DFT results

[r²SCAN] Na₄CdTl₃ [P-4m2, No. 115]: principal EFG component Vzz at the Cd site = -1.18 ×10²¹ V/m², quadrupole asymmetry parameter for cadmium = 0.00
[r²SCAN] YMg₂Au₄In [R-3m, No. 166]: principal EFG component Vzz at the In site = 2.38 ×10²¹ V/m², quadrupole asymmetry parameter for indium = 0.00, In quadrupolar coupling magnitude = 44.4 MHz, highest zero-field quadrupole resonance frequency of the In nuclei = 7.40 MHz
[r²SCAN+U] MgMn₂(PO₄)₂ [P1, No. 1]: principal EFG component Vzz at the Mg site = 0.84 ×10²¹ V/m², quadrupole asymmetry parameter for magnesium = 0.81, Mg quadrupolar coupling magnitude = 4.06 MHz, highest zero-field quadrupole resonance frequency of the Mg nuclei = 1.11 MHz
[r²SCAN] Tb₂HfS₅ [Pnma, No. 62]: principal EFG component Vzz at the Hf site = -11.2 ×10²¹ V/m², quadrupole asymmetry parameter for hafnium = 0.71, Hf quadrupolar coupling magnitude = 913 MHz, highest zero-field quadrupole resonance frequency of the Hf nuclei = 185 MHz